Computed values

bare Cu2O(111), surface Cu atom (bonded to O, and to O of the adsorbate; 0.6 Å below the adsorbate-free surface's top heavy atom) beside reacted CF3COOH (split into C2F3O2 (on Cu) and H (on O)), coverage 0.81 per nm²; PBEsol ΔSCF on r2SCAN+rVV10 geometries (remark: its lab check passed, but had no case like this; another termination may be more stable; the surface is metastable, as it has a lower form; includes a rearrangement of the slab; other products may be lower; less sure for a transition metal in a compound); core-level Cu 2p3/2 binding-energy shift (relative to the substrate's own line): 0.20 eV